{"formula": "AuBaMg", "sg": "P6̄2m", "xc": "r²SCAN", "a [Å]": 8.313, "c [Å]": 4.435, "density [g/cm³]": 6.731, "mean NN distance [Å]": 3.127, "average distance d_avg from Au to the 6 nearest atoms [Å]": 3.179}
{"formula": "strontium zinc oxide", "sg": "Pna2₁", "case": "O-site N (NO) (site 1 of 2), sublattice concentration 1/16", "xc": "r²SCAN", "remark": "doubtful: the cells may differ in a second way, such as a distortion that only some of them made, so their differences needn't come from the stated change", "a [Å]": 6.270, "cell parameter along the b axis [Å]": 6.669, "c [Å]": 5.791, "doped-site bond distance d_avg, averaged over the 2 nearest neighbours [Å]": 1.979, "volume change per atom [%]": -3.720}
{"formula": "W4MoS7Se3", "sg": "Cm", "xc": "r²SCAN+rVV10", "a [Å]": 27.36, "cell parameter along the b axis [Å]": 3.212, "c [Å]": 6.638}
{"formula": "Al₅Sb₃Te₃", "sg": "Pmm2", "xc": "r²SCAN", "a [Å]": 4.301, "cell parameter along the b axis [Å]": 12.90, "c [Å]": 6.162}